DFT results

exchange reaction Hf(CH3O)2(CH3)2(g) + Al(CH3)3(g) → Hf(CH3O)(CH3)3(g) + Al(CH3O)(CH3)2(g) | ωB97X-D3(BJ) | Hf-O distance (reacting bond in the first reactant): 1.92 Å | Hf-O Mayer bond order (reacting bond in the first reactant): 1.03 | Hirshfeld charge on the Hf in the first reactant: 0.81 e | Al-C distance (reacting bond in the second reactant): 1.96 Å | Al-C Mayer bond order (reacting bond in the second reactant): 1.05 | Hirshfeld charge on the Al in the second reactant: 0.59 e
β-Ga2O3, pair made of a substitutional Be impurity at the Ga site and an O vacancy (BeGa–VO), with the Ga site 4-coordinated by O (⟨d⟩ = 1.84 Å) and the O site 3-coordinated by Ga (⟨d⟩ = 1.91 Å), net spin moment 1 μ_B at q = 0, 0 μ_B at q = -1, q = -1 metastable | DD-r2SCAN (remark: one charge is never the lowest (negative U); the host also self-traps holes; such values missed their lab check) | emission width at 0 K (hole capture at charge -1): 0.56 eV
Zr(CH3NCH2)(N(CH3)2) adsorbed on Al-terminated D023-ZrAl3(110) | rev-vdW-DF2 (remark: this method missed its lab check) | formation energy (against Zr(s), CH4(g), NH3(g) and H2(g)): 1.41 eV
perovskite SrTiO3 with 2 Nd for Sr and 2 Al for Ti in 8 formula units, one quasi-random cell, stress-free, space group Cm, pseudocubic axes a ≤ b ≤ c | DFT (PBEsol) (remark: not checked against measurements; functionals disagree on whether it's polar; the cell is polar, so this may be a frozen ferroelectric's response; omits the quantum motion that keeps real SrTiO3 non-polar; includes local shifts around the defects) | ionic polarization from formal charges: 4.2 μC/cm²
Si-C bond cleavage of the Si(OH)3-CH2F cluster by the HF2⁻ anion in aqueous solution (pristine or plasma-exposed low-k film model), 3 extra explicit H2O, [etchant] = 1 M, associative pathway | r2SCAN-D4/SMD//B3LYP-D4 (remark: this method missed its lab check; the change with temperature is unreliable; B3LYP-D4 and ωB97M-V disagree, so the saddle may be misplaced) | log10 of the Eyring rate per bond in s⁻¹ (80 °C, 1 mol/L of etchant): -6.2
ZrN (Fm-3m), in shear on (111) along [1-10], other stresses relaxed | DFT (PBEsol) | true shear stress (at 1.4% shear strain): 2.48 GPa | true shear stress (at 3.5% shear strain): 6.19 GPa | true shear stress (at 7% shear strain): 12.4 GPa | true shear stress (at 10.5% shear strain): 18.3 GPa | true shear stress (at 14% shear strain): 23.3 GPa | true shear stress (at 17.5% shear strain): 27.2 GPa
the reaction Ru(C6H6)(tmm)* → Ru(cyclo[CCHCHCHCHCH])(tmm)* + H* on Ru(0001) precovered with 7.5 CO per nm², 1.59 nm² cell, tmm: trimethylenemethane | r2SCAN+rVV10//rev-vdW-DF2 (remark: the same calculation in rev-vdW-DF2 missed its lab check on clean surfaces' barriers; any barrier to entering the layer is left out) | energy of the transition state relative to the gas-phase reactant: -1.28 eV
O vacancy in the near-interface region of crystalline monoclinic ZrO2(001) on amorphous SiO2, 5.9 Å from interface 2 on the m-ZrO2 side, 3-fold Zr-coordinated site | HSE06 hybrid DFT (remark: one site in one model) | net spin moment (charge state 0): 0.00 μB | shortest distance across the vacancy, Zr-Zr (charge state 0): 3.33 Å